{"compound": "Sn3HfS3Se5", "space_group": "#156", "method": "DFT (LDA)", "photon energy at which the absorption coefficient reaches 10 μm⁻¹ [eV]": 1.621, "R(589 nm) [%]": 40.65, "n(589 nm)": 4.138, "k at 589 nm": 1.219, "n(193 nm)": 1.548, "k at 193 nm": 2.571}
{"compound": "BaLa2Nb2O9", "space_group": "#139", "method": "TASK", "photon energy at which the absorption coefficient reaches 10 μm⁻¹ [eV]": 3.964, "R(589 nm) [%]": 14.01, "n(589 nm)": 2.196, "k at 589 nm": 0.000, "n(193 nm)": 2.128, "k at 193 nm": 1.230}
{"compound": "ordered Sr0.5Ca0.5Te2", "space_group": "#125", "method": "revTPSS", "photon energy at which the absorption coefficient reaches 10 μm⁻¹ [eV]": 1.656, "R(589 nm) [%]": 32.34, "n(589 nm)": 3.422, "k at 589 nm": 0.823, "n(193 nm)": 1.390, "k at 193 nm": 1.923}
{"compound": "AgP3O8", "space_group": "C2/m", "method": "DFT-r2SCAN", "photon energy at which the absorption coefficient reaches 10 μm⁻¹ [eV]": 6.720, "R(589 nm) [%]": 6.736, "n(589 nm)": 1.701, "k at 589 nm": 0.000, "n(193 nm)": 1.962, "k at 193 nm": 0.076}
{"compound": "Ta2O5", "space_group": "C2/m", "method": "TPSS", "photon energy at which the absorption coefficient reaches 10 μm⁻¹ [eV]": 3.814, "R(589 nm) [%]": 12.02, "n(589 nm)": 2.062, "k at 589 nm": 0.000, "n(193 nm)": 1.922, "k at 193 nm": 1.172, "experiment": "Ta2O5 (phase not stated): refractive index = 2.24 (single crystal, at 514.5 nm)"}
{"compound": "Mg2PbZnTe4", "space_group": "#6", "system": "+0.5% [100] uniaxial strain", "method": "DFT-PBEsol", "photon energy at which the absorption coefficient reaches 10 μm⁻¹ [eV]": 1.876, "R(589 nm) [%]": 37.95, "n(589 nm)": 4.010, "k at 589 nm": 0.866, "n(193 nm)": 1.148, "k at 193 nm": 2.169}
{"compound": "NiAs-type baria", "space_group": "#194", "system": "-0.8% (11-20) biaxial strain", "method": "DFT-r2SCAN", "photon energy at which the absorption coefficient reaches 10 μm⁻¹ [eV]": 4.122, "R(589 nm) [%]": 13.39, "n(589 nm)": 2.154, "k at 589 nm": 0.000, "n(193 nm)": 2.279, "k at 193 nm": 0.930, "experiment": "unstrained BaO (rock-salt, Fm-3m): refractive index = 1.98 (at 589 nm)"}
{"compound": "Hg2Cd6S7Se", "space_group": "P3m1", "system": "on the lattice of Pb2Cd6S7Se", "method": "DFT-r2SCAN", "photon energy at which the absorption coefficient reaches 10 μm⁻¹ [eV]": 2.455, "R(589 nm) [%]": 20.62, "n(589 nm)": 2.617, "k at 589 nm": 0.325, "n(193 nm)": 2.525, "k at 193 nm": 1.283}